Calculated properties

TaRhGe (space group Pnma, No. 62), element: Ge by r2SCAN, harmonic -> square root of the one-axis MSD of germanium atoms at 298 K calculated with the r²SCAN functional 0.063 Å